DFT results

Crystal & Symmetry & Case & Theory & Remark & Result \\
\hline
4H-SiC & P63mc & N on C's site next to a vacancy of Si, 4H polytype, charge 0, spin 3/2, on the hexagonal site of C and the quasi-cubic site of Si, about Cs symmetry, nucleus: C with 3 Si at 1.84 Å, with the most spin, mean of 3 alike & DFT-HSE06 & a state with opposed spins is lower; not HSE06's ground state & A_iso(¹³C) 35.2 MHz; dipolar part of the ¹³C hyperfine interaction, (A∥ − A_iso)/2 21.3 MHz; ∫(ρ↑ − ρ↓) dV over the atom's Voronoi cell 0.762 electrons; s-orbital spin population in the atom's PAW sphere 0.027 electrons; N_p↑ − N_p↓ in the atom's PAW sphere 0.363 electrons \\
a-Si3N4 surface bearing 4.3 NH2 groups and 4.3 NH groups per nm² & - & reaction N-H* + MoO2Cl2 → N-MoO2Cl* + HCl at a full inhibitor layer of butylamine (bound by BuNH2 → C4H11N*; 1.7 per nm²), supercell area 1.16 nm², p_gas = 10 Pa & transition-state theory on r2SCAN+rVV10 & not checked against measurements; an unconfirmed saddle; its edge-sharing tetrahedra may be unusually reactive; one patch of a glass that a learned potential made; the slab has a lower form; with estimated vibrations & log10 of the first-order pre-exponential factor for reaction of the adsorbed species in s⁻¹ at 400 °C 13.2; log10 of the surface reaction rate constant relative to the adsorbed state, k in s⁻¹, T = 400 °C 8.9 \\